DFT results

At the B3LYP-D4/C-PCM with no outer waters level, aqueous [Fe(CH2N5)(OH)(H2O)4] (octahedral, quintet, ligand bound by 1 ring N; ligand, in any protonation state: 5-aminotetrazolate) shows a bond length from Fe to the ligand's ring N of 2.138 Å, a bond length from Fe to hydroxide of 1.937 Å, a shortest bond length from Fe to water of 2.254 Å and a longest bond length from Fe to water of 2.327 Å.